Calculated properties

Rh in Fm-3m, cubic, interstitial Cl at the 1/2⟨110⟩ 60° dislocation, slip vector 1/2⟨110⟩ on (111), line sense along ⟨110⟩, one defect per 8.0 Å of dislocation length by RPBE on PBEsol geometries (remark: the same calculation in r2SCAN missed its lab check in other metals) → defect–dislocation interaction energy, with attraction counted as positive 2.64 eV
SiC in P63mc, In on Si's site at the Si core of the basal 30° Shockley partial, 4H polytype, Burgers vector 1/3⟨1-100⟩, line along ⟨11-20⟩, glide plane (0001), core structure: glide set, with its core atoms paired along the line, one defect per 12.3 Å of line by HSE06 on r²SCAN geometries (remark: the same calculation in r2SCAN missed its lab check in Si) → binding energy to the dislocation (positive = attractive) at a Fermi level 0.72 eV above the VBM 1.80 eV, binding energy to the dislocation (positive = attractive) at a Fermi level 2.96 eV above the VBM 0.74 eV
W in Im-3m, Nb on W's site at the 1/2⟨111⟩ edge dislocation, Burgers vector 1/2⟨111⟩, line along ⟨112⟩, glide plane (110), one defect per 7.7 Å of line by r²SCAN on PBEsol geometries (remark: this method missed its lab check) → defect–dislocation interaction energy, with attraction counted as positive 0.55 eV
Ir in Fm-3m, cubic, interstitial H at the 1/2⟨110⟩ edge dislocation, slip vector 1/2⟨110⟩ on (111), line sense along ⟨112⟩, one defect per 9.4 Å of dislocation length by r²SCAN on PBEsol geometries (remark: this method missed its lab check in other metals) → defect–dislocation interaction energy, with attraction counted as positive 0.74 eV
C in Fd-3m, cubic, B on C's site at the Lomer edge dislocation, Burgers vector 1/2⟨110⟩, line along ⟨110⟩, glide plane (001), core structure: 5/7 ring, one defect per 10.1 Å of line by r²SCAN (remark: this method missed its lab check in Si; the crystal between the cell's cores is strongly sheared) → binding energy to the dislocation (positive = attractive) at a Fermi level 0.05 eV above the VBM 1.56 eV, binding energy to the dislocation (positive = attractive) at a Fermi level 3.5 eV above the VBM 1.56 eV
gallium arsenide GaAs in F-43m, cubic, S on As's site at the Ga core of the perfect 60° dislocation, Burgers vector 1/2⟨110⟩, line along ⟨110⟩, glide plane (111), core structure: glide set, with a 5/7 ring and a single period, one defect per 16.0 Å of line by dielectric-dependent r²SCAN hybrid on r²SCAN geometries (remark: the same calculation in r2SCAN missed its lab check in Si; includes the potential of a charged line, which depends on the cell) → dislocation binding energy of the defect with charge +1, positive if attractive 0.39 eV
Si in Fd-3m, Mg on Si's site at the 30° Shockley partial, Burgers vector 1/6⟨112⟩, line along ⟨110⟩, glide plane (111), core structure: glide set, with its core atoms paired along the line, one defect per 15.4 Å of line by r²SCAN (remark: this method missed its lab check) → binding energy to the dislocation (positive = attractive) at a Fermi level 0.14 eV above the VBM 1.11 eV, binding energy to the dislocation (positive = attractive) at a Fermi level 0.73 eV above the VBM 0.81 eV
Ru in P6_3/mmc, hexagonal, Ti on Ru's site at the prismatic ⟨a⟩ edge dislocation, 1/3⟨11-20⟩(1-100) slip system, line direction ξ = [0001], 1 defect per 8.5 Å of line length by r²SCAN on PBEsol geometries (remark: this method missed its lab check in other metals) → defect–dislocation interaction energy, with attraction counted as positive 1.15 eV